Compound & Space group & Functional & Result \\
\hline
MgZrMoO6 & No. 102 & r²SCAN with spin–orbit coupling & valence spin splitting 0.00 meV; conduction spin splitting 0.00 meV \\
LaWO4F & No. 12 & r²SCAN with spin–orbit coupling & valence spin splitting 0.00 meV; valence spin splitting coefficient α 0.00 eV Å; conduction spin splitting 0.00 meV; conduction spin splitting coefficient α 0.00 eV Å \\
Ba2BiInSe5 & Cmc21 & r²SCAN with spin–orbit coupling & valence spin splitting 23 meV; conduction spin splitting 0.00 meV; conduction spin splitting coefficient α 0.22 eV Å \\
magnesium sulfide & No. 186 & r²SCAN with spin–orbit coupling & valence spin splitting 0.00 meV; conduction spin splitting 0.00 meV \\
BaCa2PtO5 & Immm & r²SCAN with spin–orbit coupling & valence spin splitting 0.00 meV; valence spin splitting coefficient α 0.00 eV Å; conduction spin splitting 0.00 meV; conduction spin splitting coefficient α 0.00 eV Å \\
C18H32N4O4 & No. 2 & r²SCAN with spin–orbit coupling & valence spin splitting 0.00 meV; valence spin splitting coefficient α 0.00 eV Å; conduction spin splitting 0.00 meV; conduction spin splitting coefficient α 0.00 eV Å \\
BiSb3Te6 & No. 8 & r²SCAN with spin–orbit coupling & valence spin splitting 61 meV; conduction spin splitting 14 meV \\
GeSe & R3m & r²SCAN with spin–orbit coupling & valence spin splitting 130 meV; conduction spin splitting 9 meV; conduction spin splitting coefficient α 0.48 eV Å \\
TiPN3 & P-1 & r²SCAN with spin–orbit coupling & valence spin splitting 0.00 meV; valence spin splitting coefficient α 0.00 eV Å; conduction spin splitting 0.00 meV; conduction spin splitting coefficient α 0.00 eV Å \\
TlLa2SbO7 & No. 74 & r²SCAN with spin–orbit coupling & valence spin splitting 0.00 meV; valence spin splitting coefficient α 0.00 eV Å; conduction spin splitting 0.00 meV; conduction spin splitting coefficient α 0.00 eV Å \\
In3GaO6 & No. 36 & r²SCAN with spin–orbit coupling & valence spin splitting 0.00 meV; conduction spin splitting 0.00 meV \\
MgCdSeS & No. 156 & r²SCAN with spin–orbit coupling & valence spin splitting 0.00 meV; conduction spin splitting 0.00 meV; conduction spin splitting coefficient α 0.12 eV Å \\